Computed values

1. Ba16O15Te (Im-3m): r2SCAN0 net magnetic moment 0.00 μB per atom